Computed values

Ga2AlAs3 (No. 119), under biaxial strain of +2% in the (001) plane | GGA-PBEsol | energy relative to the unstrained structure: 5.867 meV/atom | mean biaxial stress (tension positive): 2.084 GPa
ordered Ge0.25Si0.75 (No. 160), under biaxial strain of -1.6% in the (0001) plane | DFT-LDA | energy relative to the unstrained structure: 6.958 meV/atom | mean biaxial stress (tension positive): -3.483 GPa
zinc indium selenide (ZnIn2Se4) (No. 111), under biaxial strain of -1% in the (001) plane | vdW-DF3-opt1 | energy relative to the unstrained structure: 1.003 meV/atom | mean biaxial stress (tension positive): -0.525 GPa
HgZnSTe (No. 24), uniaxially strained by +1.5% along [001], zero transverse strain | Stillinger-Weber (force field) | energy relative to the unstrained structure: 1.650 meV/atom | σ_uniaxial (tensile > 0): 1.327 GPa
B2NP (No. 160), under biaxial strain of +3% in the (10-10) plane | GGA-PBEsol | energy relative to the unstrained structure: 25.86 meV/atom | mean biaxial stress (tension positive): 15.19 GPa
TlSiS3 (P-31m), +1% biaxial strain in the (0001) plane | r2SCAN+D3(BJ) | energy relative to the unstrained structure: 1.850 meV/atom | mean biaxial stress (tension positive): 1.284 GPa
TeS (No. 1), ε_biax = -3% in the (001) plane, all other strains zero | r²SCAN (remark: doubtful: it relaxed to a cell whose proportions differ from the given one's by over 8%) | energy relative to the unstrained structure: 4.128 meV/atom | mean biaxial stress (tension positive): -0.794 GPa
BaSr2CaSe4 (No. 65), under biaxial strain of -0.75% in the (010) plane | GGA-PBEsol | energy relative to the unstrained structure: 1.241 meV/atom | mean biaxial stress (tension positive): -0.907 GPa
Sn2Ge2STe3 (No. 160), under biaxial strain of +1.5% in the (0001) plane | r²SCAN | energy relative to the unstrained structure: 3.033 meV/atom | mean biaxial stress (tension positive): 1.123 GPa
KClF6 (No. 148), +2.25% axial strain in the [11-20] direction | r2SCAN+D3(BJ) | energy relative to the unstrained structure: 0.682 meV/atom | σ_uniaxial (tensile > 0): 0.687 GPa
Ag3Tl2BiO6 (C2/m), +0.8% biaxial strain in the (100) plane | vdW-DF-cx | energy relative to the unstrained structure: 0.449 meV/atom | mean biaxial stress (tension positive): 0.487 GPa
InN (F-43m), +1.2% biaxial strain in the (001) plane | r²SCAN | energy relative to the unstrained structure: 1.709 meV/atom | mean biaxial stress (tension positive): 1.543 GPa
wurtzite zinc telluride (No. 186), +1.8% shear deformation between [1-100] and [11-20] | Stillinger-Weber (force field) | energy relative to the unstrained structure: 0.583 meV/atom | τ: 0.366 GPa
Sn2CN4 (No. 41), uniaxially strained by +2.4% along [001], zero transverse strain | r²SCAN | energy relative to the unstrained structure: 3.018 meV/atom | σ_uniaxial (tensile > 0): 2.135 GPa
ordered ZnS0.5Se0.5 (No. 122), under biaxial strain of -0.5% in the (110) plane | Stillinger-Weber (force field) | energy relative to the unstrained structure: 0.496 meV/atom | mean biaxial stress (tension positive): -0.746 GPa
Zn2Cd3SSe4 (Imm2), -0.75% biaxial strain in the (001) plane | Stillinger-Weber (force field) | energy relative to the unstrained structure: 0.901 meV/atom | mean biaxial stress (tension positive): -0.777 GPa
alpha-NaFeO2-type SrHfN2, under biaxial strain of -1% in the (0001) plane | GGA-PBEsol | energy relative to the unstrained structure: 3.645 meV/atom | mean biaxial stress (tension positive): -4.023 GPa
AgBiF4 (I41/amd), +1.6% biaxial strain in the (001) plane | r2SCAN+SOC | energy relative to the unstrained structure: 2.812 meV/atom | mean biaxial stress (tension positive): 1.842 GPa
Hf2N2S (No. 164), +2.25% axial strain in the [0001] direction | vdW-DF-cx | energy relative to the unstrained structure: 4.938 meV/atom | σ_uniaxial (tensile > 0): 5.068 GPa
Ag2AlBS4 (No. 82), under biaxial strain of +0.75% in the (001) plane | optB88-vdW | energy relative to the unstrained structure: 0.543 meV/atom | mean biaxial stress (tension positive): 0.505 GPa
Ti3Si4C7 (No. 160), under biaxial strain of +1% in the (10-10) plane | GGA-PBEsol | energy relative to the unstrained structure: 2.928 meV/atom | mean biaxial stress (tension positive): 4.074 GPa
β-NaFeO2-type magnesium silicon nitride, under biaxial strain of +1.5% in the (100) plane | PET-OMAD-S (machine-learned potential) | energy relative to the unstrained structure: 5.037 meV/atom | mean biaxial stress (tension positive): 4.983 GPa
GST-124 (GeSb2Te4) (No. 160), under biaxial strain of +2% in the (0001) plane | DFT-LDA | energy relative to the unstrained structure: 5.908 meV/atom | mean biaxial stress (tension positive): 1.531 GPa
ordered CdS0.5Se0.5 (No. 115), ε_biax = +4.5% in the (110) plane, all other strains zero | r²SCAN | energy relative to the unstrained structure: 34.74 meV/atom | mean biaxial stress (tension positive): 4.396 GPa
NaCl-type gallium mononitride, under biaxial strain of +1.5% in the (110) plane | GGA-PBEsol | energy relative to the unstrained structure: 6.729 meV/atom | mean biaxial stress (tension positive): 7.642 GPa
Ta3NbRh4In2 (No. 38), under biaxial strain of +1.6% in the (010) plane | PET-OMAD-S (machine-learned potential) | energy relative to the unstrained structure: 6.432 meV/atom | mean biaxial stress (tension positive): 3.768 GPa
BaPb3S4 (No. 65), -1.6% axial strain in the [010] direction | r²SCAN | energy relative to the unstrained structure: 2.964 meV/atom | σ_uniaxial (tensile > 0): -2.168 GPa
Pb3Sn3S2Se4 (No. 164), +0.75% axial strain in the [1-100] direction | HISS+SOC | energy relative to the unstrained structure: 0.820 meV/atom | σ_uniaxial (tensile > 0): 1.023 GPa
CdInAsS (No. 160), uniaxially strained by +1.5% along [0001], zero transverse strain | MACE-MPA-0 (machine-learned potential) | energy relative to the unstrained structure: 1.958 meV/atom | σ_uniaxial (tensile > 0): 1.472 GPa
AlB3P2As2 (No. 156), under biaxial strain of +2% in the (0001) plane | PET-OMat-S (machine-learned potential) | energy relative to the unstrained structure: 7.192 meV/atom | mean biaxial stress (tension positive): 3.697 GPa
Ti6SeO5 (No. 189), ε_biax = +2% in the (10-10) plane, all other strains zero | r²SCAN | energy relative to the unstrained structure: 13.55 meV/atom | mean biaxial stress (tension positive): 9.516 GPa
CsRbGeCl4 (No. 107), -1% axial strain in the [110] direction | PET-MAD-S 1.6 (machine-learned potential) | energy relative to the unstrained structure: 0.243 meV/atom | σ_uniaxial (tensile > 0): -0.236 GPa